Simulation summary

1. arsenic sulfoiodide (space group P21/m, No. 11): HSE06+D3 density 4.335 g/cm³, mean distance to the nearest neighbour 2.487 Å, lattice constant a 6.786 Å, lattice constant b 3.840 Å, lattice constant c 6.888 Å, β of the conventional cell 93.55 °
2. Hf4AsC2S (space group P-6m2, No. 187): PBEsol density 11.73 g/cm³, mean distance to the nearest neighbour 2.385 Å, lattice constant a 3.363 Å, lattice constant c 12.21 Å, mean distance from the As site to its 12 nearest neighbours 3.039 Å
3. ordered Cd0.8Hg0.2Te (space group R3m, No. 160): r2SCAN density 6.059 g/cm³, mean distance to the nearest neighbour 2.840 Å, lattice constant a 4.642 Å, lattice constant c 56.77 Å, mean distance from the Hg site to its 4 nearest neighbours 2.845 Å
4. ordered TiPtSn0.25Si0.75 (space group I-42m, No. 121): r2SCAN density 9.264 g/cm³, mean distance to the nearest neighbour 2.533 Å, lattice constant a 5.949 Å, lattice constant c 11.90 Å, mean distance from the Sn site to its 4 nearest neighbours 2.672 Å
5. BeNbOsGa (space group F-43m, No. 216): HSE06 density 10.86 g/cm³, mean distance to the nearest neighbour 2.620 Å, lattice constant a 6.050 Å, mean distance from the Be site to its 8 nearest neighbours 2.620 Å
6. TiCu (space group Pmma): PBEsol density 6.769 g/cm³, mean distance to the nearest neighbour 2.609 Å, lattice constant a 4.388 Å, lattice constant b 2.641 Å, lattice constant c 4.717 Å, mean distance from the Cu site to its 12 nearest neighbours 2.675 Å; vs measured: TiCu (amorphous): density 6.25 g/cm³
7. V6RhSi (space group Pm-3, No. 200): r2SCAN density 6.904 g/cm³, mean distance to the nearest neighbour 2.417 Å, lattice constant a 4.718 Å, mean distance from the Rh site to its 12 nearest neighbours 2.641 Å
8. ordered Rb0.5K0.5ZnBi (space group P-3m1, No. 164): PBEsol density 5.474 g/cm³, mean distance to the nearest neighbour 3.060 Å, lattice constant a 4.657 Å, lattice constant c 10.88 Å, mean distance from the Bi site to its 3 nearest neighbours 2.689 Å
9. MoSnSSe3 (space group P3m1): rVV10 density 5.795 g/cm³, mean distance to the nearest neighbour 2.649 Å, lattice constant a 3.536 Å, lattice constant c 12.80 Å, mean distance from the Mo site to its 6 nearest neighbours 2.568 Å
10. ordered CdAs0.5P1.5 (space group C2, No. 5): r2SCAN density 4.699 g/cm³, mean distance to the nearest neighbour 2.357 Å, lattice constant a 9.136 Å, lattice constant b 7.678 Å, lattice constant c 4.539 Å, β of the conventional cell 119.3 °
11. RbLaO2 (space group R3m, No. 160): r2SCAN density 5.356 g/cm³, mean distance to the nearest neighbour 2.580 Å, lattice constant a 3.712 Å, lattice constant c 19.98 Å, mean distance from the Rb site to its 6 nearest neighbours 3.017 Å
12. Mg9InSn2 (space group P4/mmm, No. 123): r2SCAN density 3.584 g/cm³, mean distance to the nearest neighbour 3.140 Å, lattice constant a 4.442 Å, lattice constant c 13.41 Å, mean distance from the Sn site to its 12 nearest neighbours 3.151 Å